Simulation summary

* Si(111) with every top Si atom bearing a single H, etch step (*Si)3SiF + H2O(g) → (*Si)2SiF(OH) + *SiH (H2O breaking the Si-Si back bond), 1.15 nm² cell: RPBE//r2SCAN+rVV10 (remark: not checked against measurements) adsorption energy before reaction (negative if bound) -0.01 eV, reaction energy (from the separated reactants to the product) 0.40 eV
* (101) surface of α-cristobalite SiO2 with 4.9 Q³ silanols per nm², reaction O-InMe2* + NH2 → O-InMe(CH2)* + NH3 (hydrogen abstraction by a radical; following O-H* + InMe3 → O-InMe2* + CH4; the grafted In is bonded to one O and one OH of the surface), 1.63 nm² cell: rev-vdW-DF2//r2SCAN+rVV10 (remark: not checked against measurements; no other adsorption site was searched) adsorption energy before reaction (negative if bound) -0.21 eV